Calculated properties

orthorhombic WTe2I in Pmmn, orthorhombic by r2SCAN+rVV10 -> transport spin polarization (negative if minority spins dominate) 0.0 %, RMS Fermi velocity vF,rms 6.59 10⁵ m/s, minimum plasma energy ħω_p over all directions 0.59 eV, electron mean free path–resistivity product λρ_0 29.7 10⁻¹⁶ Ω m², ρλ along the best axis 16.5 10⁻¹⁶ Ω m², resistivity × electron MFP, worst axis 278.3 10⁻¹⁶ Ω m²
La2SiO4Te in Pbcm by r²SCAN -> theoretical density 6.12 g cm⁻³, energy relative to competing phases -30 meV/atom, crystal binding energy relative to isolated atoms 6.51 eV/atom
YSc2Zr2Si3 in Cmcm by r²SCAN -> theoretical density 4.59 g cm⁻³, energy relative to competing phases 38 meV/atom, crystal binding energy relative to isolated atoms 5.50 eV/atom, density of states at the Fermi energy 0.54 per eV per atom
B2 AuZn in Pm-3m by PBEsol, harmonic -> lowest zone-centre optic phonon wavenumber calculated with PBEsol (negative when imaginary) 144 cm^-1, ω_max(Γ) (PBEsol, no NAC) 144 cm^-1, PBEsol-calculated frequency of the lowest-lying cell-doubling phonon (negative for an unstable mode) 18 cm^-1, most negative phonon frequency (PBEsol, 0 if no imaginary modes) 0 cm^-1, maximum phonon frequency (PBEsol) 176 cm^-1, PBEsol mean phonon frequency ⟨ω⟩ 102 cm^-1